r2SCAN+rVV10 gives the reaction Al-N + CH3OH → Al-OCH3 + H-N of one molecule with one Al-N bond in amorphous AlN (at one 1.9 Å bond picked for a low transition state, with the attacked Al bonded to 4 N, and the leaving N to 5 Al at angles of 85°, 96°, 104° and 133° to the bond, in the product) (remark: a learned potential made the glass; other bonds change too; the attacked bond doesn't fully break) a distance from the attacked Al to the leaving N of 2.11 Å, a distance from the attacked Al to the molecule's O of 2.23 Å, a distance from the molecule's O to the transferred H of 1.49 Å and a distance from the leaving N to the transferred H of 1.07 Å.